First-principles data

CaOCl [C2/m], two-dimensional crystal, 1L / HSE06+D3 / ionization energy 8.44 eV